Computed values

compound & symmetry & expt. & functional & remark & result \\
\hline
HgCrO4 & Cmcm & - & r2SCAN meta-GGA & - & electronic permittivity by r2SCAN 4.66 \\
Pd₄S & P-42₁c & formation enthalpy = -67 kJ/mol (298 K) & revTPSS & - & formation energy -0.17 eV/atom \\
Ce₃Al & Pm-3m & - & r2SCAN meta-GGA & - & largest atomic moment 1.09 μB; magnetisation 0.42 T; size of the spin polarisation at Fermi level 55 %; lead of parallel spins over the best other order 33 meV per magnetic atom \\
BaAg₂SiS₄ & I222 & - & r2SCAN+rVV10 & - & shear modulus 19 GPa; Young's modulus 51 GPa \\
TlSn₃Te₄ & Cmmm & - & r2SCAN, from the optical spectrum & - & plasma energy of the free electrons 3.64 eV \\
CaNb2Tc3 & P4/mmm & - & GGA-PBEsol & - & shear modulus 66 GPa; Young's modulus 172 GPa \\
HfSe₃ & P2₁/m & - & rev-vdW-DF2 & - & density 7.36 g/cm³; energy above competing phases -23 meV/atom; states at Fermi level 0.09 per eV per atom \\
6H-SrMnO₃ & - & - & Meep, on r2SCAN with the gap of HSE06 & - & wire-grid extinction ratio at 248 nm 32.0 dB; wire-grid transmittance at 248 nm 44 % \\
ThS & Fm-3m & - & r2SCAN, from the optical spectrum & - & plasma energy of the free electrons 5.83 eV \\
In₄AsTe₃ & I4/mmm & - & r2SCAN+rVV10 & - & density 6.85 g/cm³; energy above competing phases 92 meV/atom; cohesive energy 2.97 eV/atom; states at Fermi level 0.32 per eV per atom \\
α-CdSO4 & Pmn21 & formation enthalpy = -926.17 kJ/mol (298 K) & r2SCAN meta-GGA & - & formation energy -1.53 eV/atom \\
CuHg₂InSe₄ & Cm & - & HSE06 hybrid DFT & - & calculated least direct gap 0.24 eV; calculated band gap with spin-orbit coupling 0.19 eV \\
MnCoAl₂ & I4/mmm & - & r2SCAN meta-GGA & - & volume 12.5 Å³/atom \\
Mn₄Fe₂Ga₃ & I4/mmm & - & r2SCAN meta-GGA & - & largest atomic moment 3.45 μB; magnetisation 0.00 T; size of the spin polarisation at Fermi level 0.00 %; lead of parallel spins over the best other order -11 meV per magnetic atom \\
CaBeTe₂ & Fdd2 & - & r2SCAN meta-GGA & - & volume 28.3 Å³/atom \\
Y2TeS2 & Immm & - & derived from AMSET without the carriers' screening of phonons (r2SCAN's bands fitted to HSE06's, with spin-orbit coupling), and from the phonons' Boltzmann equation (r2SCAN+rVV10) & - & peak figure of merit with holes at 600 K for the lattice scaled from 300 K 0.148 \\
CdSiN₂(210) slab & Pna2₁ & - & r2SCAN+rVV10 & may be polar & surface energy 2.12 J/m2 \\
Ga₃AlN₄ & Cm & - & r2SCAN meta-GGA & - & shear modulus 118 GPa; Young's modulus 296 GPa \\
Sr2EuSbO6 & P21/c & - & Boltzmann equation in r2SCAN & without scattering by spins & ratio of the best direction's lattice thermal conductivity to the worst's at 300 K by the Boltzmann equation in r2SCAN 1.06; lattice thermal conductivity in r2SCAN at 300 K in the worst direction 3.00 W/(m K); mean lattice thermal conductivity at 300 K by the Boltzmann equation in r2SCAN 3.08 W/(m K) \\
TiMo(PO4)3 & Cc & - & r2SCAN meta-GGA & - & largest atomic moment 0.50 μB; magnetisation 0.05 T; lead of parallel spins over the best other order 1 meV per magnetic atom \\
Ta₃S₄ & P6₃/m & - & r2SCAN meta-GGA & - & density 8.30 g/cm³; energy above competing phases 22 meV/atom; cohesive energy 6.24 eV/atom; states at Fermi level 0.44 per eV per atom \\
KYTe2 & R-3m & - & phonons at Γ and the response to a field (r2SCAN+rVV10) & - & static permittivity, as AMSET was given it 11.4; polar phonon's effective energy 23 meV \\
Ba₃Hf₂O₇ & I4/mmm & - & r2SCAN meta-GGA & - & share of the positive part of the expansion at 300 K that modes with a negative Grüneisen parameter cancel, by r2SCAN 1 %; mean linear thermal expansion at 300 K in the full quasi-harmonic approximation by r2SCAN 8.5 10⁻⁶/K; highest thermal expansion in any direction at 300 K by r2SCAN 10.6 10⁻⁶/K; lowest thermal expansion in any direction at 300 K by r2SCAN 6.7 10⁻⁶/K; thermal expansion along the least expanding axis at 300 K by r2SCAN 6.7 10⁻⁶/K; spread of the thermal expansion among the three axes at 300 K by r2SCAN 3.89 10⁻⁶/K \\
AgMg₂AlTe₄ & I-42m & - & G0W0 from r2SCAN, with spin-orbit coupling where it matters, averaged at 300 K, over all directions & - & mean electron mass by G0W0 0.168 mₑ \\